Calculated properties

Within DFT (r2SCAN), a lead-on-magnesium substitution in MgSc4Ag2Zn [R-3m] (substitution level 1/4) is found to have a density of states within about 0.4 eV of the Fermi level of 0.854 states/eV per atom.
Within PBEsol+DMFT, FePt3 [P4/mmm] is found to have a largest lasting moment of a d shell in the paramagnet of 2.912 μB and a largest instantaneous moment of a d shell of 3.051 μB.
Within DFT (PBEsol), an antimony-on-tin substitution in Ba2Ir2SnSi [P4mm] (substitution level 1/4) is found to have a lattice constant a of 4.215 Å, a lattice constant c of 9.594 Å, a mean distance from the doped site to its 4 nearest neighbours of 2.615 Å and a change in volume per atom of 7.273 %.
Measurements on undoped SiC (6H, P63mc) find a band gap of 3.0 eV (indirect). F substituting for C (site 1 of 3) in 6H-SiC [P63mc] (1 in 24) was studied in DFT (PBEsol) (remark: doubtful: the cell, or its vacuum, may be too small for this result), where its calculated widest gap near the Fermi level equals 0.976 eV.
Cd substituting for Ga (site 3 of 6) in Ga6AlP3As4 [Cm] (1 in 18) was studied in hybrid DFT (HSE06) (remark: doubtful), where its calculated widest gap near the Fermi level equals 1.445 eV.
Within DFT (PBEsol), Mo2CrPdN [P4/mmm] is found to have a net moment of 0.08 μB/atom.
Within MACE-MPA-0 (machine-learned potential), a platinum-on-palladium substitution in B2 PdAl [Pm-3m] (substitution level 1/16) is found to have a substitution energy of -0.23 eV.
Au substituting for Cu (site 3 of 4) in Co3Cu4 [R3m] (25% Au) was studied in DFT (r2SCAN), where its density of states within about 0.4 eV of the Fermi level equals 0.577 states/eV per atom, its spin polarisation near the Fermi level equals -53.32 %, its net spin moment of the cell equals 5.449 μB and its largest spin moment on one atom equals 1.934 μB.
Within hybrid DFT (HSE06), RbGa2F7 [Cmmm] is found to have a mean electron mass of 0.46 m_e.
Within MEAM (force field), Pd3Ni7 [C2/m] is found to have a volume of 12.3 Å³/atom.
MgPb2SSe2 [P3m1] was studied in SCAN+rVV10, where its mean electron mass equals 0.26 m_e.
A neutral vacant vanadium site (site 5 of 7) in V13Cr3 [Amm2] (Cr-rich limit, 32-atom supercell) was studied in PET-OMat-S (machine-learned potential), where its defect formation energy equals 2.79 eV.
Within N12, a neutral Ba vacancy in BaSrSi [F-43m] (24-atom cell) (remark: doubtful) is found to have a net spin moment of the cell of 1.998 μB.
a CsRbHCl(11-20) slab [R3m] (6.8 Å thick film) was studied in HSE12s, where its electron affinity equals 0.85 eV.
Within DFT (PBEsol), a (11-20) film of YCuP (about 8 Å thick (on the ordered crystal's own axes)) is found to have a work function of 3.87 eV.
Cu3SbS4 [Pmn21] was studied in DFT (PBEsol), where its density of states within about 0.4 eV of the Fermi level equals 0.321 states/eV per atom.